Computed values

CrFe₂SnGe₂ [No. 65] / r2SCAN / formation energy from the elements: 0.05 eV atom⁻¹
HgMn(SCN)₄ [No. 82] / r2SCAN / largest site-resolved magnetic moment: 3.93 μB / volume magnetization μ0M: 0.00 T / energy gain of the FM state over the most stable alternative spin configuration: -1 meV per magnetic atom
YbCN₂ [No. 166] / r2SCAN+rVV10 / D_calc: 6.33 g/cm3 / cohesion energy: 5.89 eV atom⁻¹
KCoO₃ [No. 194] / r2SCAN / formation energy from the elements: -1.18 eV atom⁻¹
CaBiO₂Cl [No. 63] / G0W0 with spin-orbit coupling / calculated bandgap energy: 5.12 eV
NdH2F [Fm-3m] / r2SCAN / D_calc: 6.56 g/cm3
Ag₂CdSnSe₄ [No. 31] / HSE06 / calculated bandgap energy: 0.80 eV
NiFe2O4 [P4122] / r2SCAN / largest site-resolved magnetic moment: 3.80 μB / volume magnetization μ0M: 0.33 T / energy gain of the FM state over the most stable alternative spin configuration: -300 meV per magnetic atom [experimental value: NiFe2O4 (inverse spinel, Fd-3m): ordered moment 4.86 μB (for Fe, tetrahedral A site, neutron diffraction); NiFe2O4 (trevorite, Fd-3m): saturation magnetisation 0.339 T]
Cs₂Pd₃Se₄ [No. 69] / HSE06 / calculated bandgap energy: 1.84 eV
PtSbI [No. 216] / r2SCAN+rVV10 / formation energy from the elements: -0.34 eV atom⁻¹
CrVF4 [P21/c] / r2SCAN+U / largest site-resolved magnetic moment: 3.11 μB / volume magnetization μ0M: 1.08 T / energy gain of the FM state over the most stable alternative spin configuration: 2 meV per magnetic atom
KIrB [No. 194] / r2SCAN / total magnetic moment per atom: 0.00 μ_B/atom